DFT results

With PET-OMat-S (machine-learned potential), we obtain for monoclinic Ag-Au-Cu compound Ag7Au2Cu (space group No. 6) a Voigt–Reuss–Hill shear modulus of 20.23 GPa, a VRH Young's modulus of 56.75 GPa, an ω_max(Γ) of the simulation cell of 172.1 cm^-1, an isotropic Poisson ratio (VRH) of 0.403, an aggregate compressional wave velocity V_P of 3.263 km/s and a transverse sound velocity v_t of the polycrystalline aggregate of 1.318 km/s.

With PET-MAD-S 1.6 (machine-learned potential), we obtain for tetragonal Sc-Pd compound Sc3Pd2 (space group No. 127) a Voigt–Reuss–Hill shear modulus of 13.51 GPa, a VRH Young's modulus of 38.43 GPa, a C11 of 90.40 GPa, a C12 of 86.40 GPa, a C13 of 75.94 GPa and a C33 of 88.98 GPa.

With PET-MAD-S 1.6 (machine-learned potential), we obtain for cubic Zr-Mo-Rh compound Zr2MoRh (space group No. 225) a Voigt–Reuss–Hill shear modulus of 58.25 GPa, a VRH Young's modulus of 154.1 GPa, a C11 of 274.1 GPa, a C12 of 79.83 GPa, a C44 of 40.83 GPa and an isotropic Poisson ratio (VRH) of 0.322.

With SevenNet-0 (machine-learned potential), we obtain for monoclinic Ti3MoCo2SiGe2 (space group No. 6) a Voigt–Reuss–Hill shear modulus of 39.37 GPa, a VRH Young's modulus of 109.2 GPa, an ω_max(Γ) of the simulation cell of 350.1 cm^-1, an isotropic Poisson ratio (VRH) of 0.388, an aggregate compressional wave velocity V_P of 5.598 km/s and a transverse sound velocity v_t of the polycrystalline aggregate of 2.399 km/s.

Calculations on hexagonal ordered Ba0.5Ca0.5Ni2Ge (space group No. 187) with PET-OMat-S (machine-learned potential) yield a Voigt–Reuss–Hill shear modulus of 30.94 GPa, a VRH Young's modulus of 80.66 GPa, a C11 of 170.8 GPa, a C12 of 76.36 GPa, a C13 of 19.38 GPa and a C33 of 93.74 GPa.

With MACE-MPA-0+D3(BJ) (machine-learned potential), we obtain for orthorhombic Ca2BiAsO6 (space group No. 36) a Voigt–Reuss–Hill shear modulus of 33.99 GPa, a VRH Young's modulus of 88.21 GPa, an isotropic Poisson ratio (VRH) of 0.298, an aggregate compressional wave velocity V_P of 4.776 km/s, a transverse sound velocity v_t of the polycrystalline aggregate of 2.563 km/s and a Θ_D (elastic) of 347.3 K.

Calculations on tetragonal Ti-Ta-Mn compound TiTaMn (space group No. 107) with PET-OMat-S (machine-learned potential) yield a Voigt–Reuss–Hill shear modulus of 70.32 GPa, a VRH Young's modulus of 186.4 GPa, a C11 of 330.1 GPa, a C12 of 103.8 GPa, a C13 of 113.1 GPa and a C33 of 282.3 GPa.

Calculations on monoclinic Ag-Au-Cu compound Ag4Au5Cu (space group No. 10) with PET-OMat-S (machine-learned potential) yield a Voigt–Reuss–Hill shear modulus of 21.19 GPa, a VRH Young's modulus of 59.82 GPa, an ω_max(Γ) of the simulation cell of 179.9 cm^-1, an isotropic Poisson ratio (VRH) of 0.411, an aggregate compressional wave velocity V_P of 3.145 km/s and a transverse sound velocity v_t of the polycrystalline aggregate of 1.221 km/s.

With SevenNet-0 (machine-learned potential), we obtain for monoclinic Co-Ni-Cu compound CoNi3Cu6 (space group No. 5) a Voigt–Reuss–Hill shear modulus of 45.01 GPa, a VRH Young's modulus of 122.8 GPa, an ω_max(Γ) of the simulation cell of 245.9 cm^-1, an enthalpy of mixing ΔH_mix from the Immm end members Co2Cu3 and Ni2Cu3 of 16.16 meV/atom, an isotropic Poisson ratio (VRH) of 0.364 and an aggregate compressional wave velocity V_P of 4.831 km/s.

With MACE-MPA-0 (machine-learned potential), we obtain for orthorhombic Nb2IrPdSi2 (niobium iridium palladium silicide) (space group No. 26) a Voigt–Reuss–Hill shear modulus of 94.47 GPa, a VRH Young's modulus of 248.7 GPa, an isotropic Poisson ratio (VRH) of 0.316, an aggregate compressional wave velocity V_P of 5.913 km/s, a transverse sound velocity v_t of the polycrystalline aggregate of 3.065 km/s and a Θ_D (elastic) of 415.3 K.

With PET-OMat-S+D3(BJ) (machine-learned potential), we obtain for KInSbH (space group R3m) a Voigt–Reuss–Hill shear modulus of 11.80 GPa, a VRH Young's modulus of 30.15 GPa, a C11 of 50.48 GPa, a C12 of 18.19 GPa, a C13 of 10.07 GPa and a C33 of 32.86 GPa.

Calculations on tetragonal Hf2TiSi2 (hafnium titanium silicide) (space group No. 127) with SevenNet-0 (machine-learned potential) yield a Voigt–Reuss–Hill shear modulus of 57.21 GPa, a VRH Young's modulus of 151.7 GPa, a C11 of 215.8 GPa, a C12 of 103.3 GPa, a C13 of 118.4 GPa and a C33 of 195.4 GPa.